First-principles data

At the DFT-r2SCAN level, Pd7Ge in No. 225 shows a bare conduction-electron plasma energy E_p of 3.57 eV, a plasmonic figure of merit −ε′/ε″ at 633 nm of 0.59, a solar-weighted absorptance of an optically thick sample of 32 %, a luminous transmittance of a 10 nm thick film of 22 % and a mean imaginary part of the interband dielectric function from 800 to 2500 nm of 63.